| formula | symmetry | case | method | remark | result |
|---|---|---|---|---|---|
| LaIrSbO | P4/nmm | neutral Ir-on-La antisite, 32-atom cell, from the pure elements | r2SCAN | - | defect formation energy 6.98 eV |
| Zr5Ir3 | P63/mcm | Hf substituting for Zr (8-fold site), 1 in 20 | MS-PBEl | doubtful: it includes the strain energy of another functional's geometry | substitutional energy -0.13 eV |
| Sc₂SiSe (112̄0) surface | R3̄m | slab thickness = 5.7 Å | PBEsol | - | electronic density of states near the Fermi level (within about 0.2 eV) 0.925 states/eV per atom |
| LaPt₂AlSi | P4/nmm | neutral antisite Al on the Pt sublattice (5-fold site), simulation box of 40 atoms | r2SCAN+SOC | - | electronic density of states near the Fermi level (within about 0.4 eV) 0.557 states/eV per atom |
| TiGaAl (001) surface | I4₁/amd | slab thickness = 18.0 Å | PET-OMat-S (machine-learned potential) | - | surface energy per unit area 1.57 J m-2 |
| Ta₂NbNi₃Al₆ | Cm | neutral Al vacancy (site 1 of 6), 36-atom simulation cell, with respect to the elemental phases | r2SCAN | - | defect formation energy 2.04 eV |
| Na3Ba3As2Bi | - | (10-10) film, about 7 Å thick (on the ordered crystal's own axes) | PBEsol | - | IP 2.30 eV |
| UCoGe (010) surface | Pnma | slab thickness = 8.7 Å | r2SCAN | doubtful | work function 3.90 eV |
| Fe₉PtNi₂ | P4/mmm | Ag on the Fe site (next to 8 Fe), 1 of 18 replaced | r2SCAN | doubtful: it includes the strain energy of another functional's geometry | substitutional energy 2.28 eV |
| ScIn₂N₃ | Cc | Pb on the In site (site 2 of 2), 1 of 12 replaced | HSE06 | - | substitutional energy 2.45 eV |
| Ir₂Rh (001) surface | I4₁/amd | slab thickness = 11.4 Å | r2SCAN | - | mean nearest-neighbour distance 2.654 Å; height difference between the highest and lowest nuclei in the film 9.424 Å; minimum atomic pair distance r_min 2.622 Å |
| Zr3Ti3NbN7 | Cm | H substituting for N (site 1 of 7), 1 in 21 | HSE06 | - | electronic density of states near the Fermi level (within about 0.4 eV) 0.300 states/eV per atom |
| RbAuF₆ | R3̄ | neutral F self-interstitial, simulation box of 24 atoms | PBEsol | - | computed widest DOS gap near the Fermi level E_F 1.111 eV; computed E_gap (HOMO-LUMO) 1.111 eV |
| TiV₂ (110) surface | I4/mmm | slab thickness = 8.6 Å | r2SCAN | - | electronic density of states near the Fermi level (within about 0.2 eV) 1.478 states/eV per atom |
| Ti₂Se₅S | Pm | - | LDA | doubtful: it includes the strain energy of another functional's geometry | energy of mixing ΔE_mix (reference states: TiS₃ and TiSe₃, both in space group P21/m) 5.402 meV per atom |
| GaAlAsSb | Pmm2 | - | r2SCAN+D4+SOC | doubtful: it includes the strain energy of another functional's geometry | heat of formation -0.36 eV/atom |